{"compound": "bond scission of adsorbed CHCCHCHCHO that gives CHCCHCHCO* and H* on molybdenum (110)", "method": "RPBE//rev-vdW-DF2", "activation barrier from the adsorbed reactant [eV]": 0.29, "energy of the transition state relative to the gas-phase reactant [eV]": -4.11}
{"compound": "the reaction Ru(EtCp)(dmpd)* → Ru(EtCp)* + dmpd* on Ru(0001) precovered with 1.3 (EtCp) per nm²", "system": "1.59 nm² cell, dmpd: 2,4-dimethylpentadienyl", "method": "rev-vdW-DF2", "remark": "this method missed its lab check on clean surfaces' barriers; only an estimate, as no saddle converged", "activation barrier from the adsorbed reactant [eV]": 2.26, "energy of the transition state relative to the gas-phase reactant [eV]": 1.06}